According to PBEsol, La3Y2LuO9 (space group No. 156) (-2.25% biaxial strain in the (10-10) plane) (remark: doubtful) has a hole mass (harmonic mean over directions) of 3.566 m_e.
At the LDA level, C10H10Cl4N2Pt (space group C2/m) (remark: doubtful) shows a hole mass (harmonic mean over directions) of 4.441 m_e.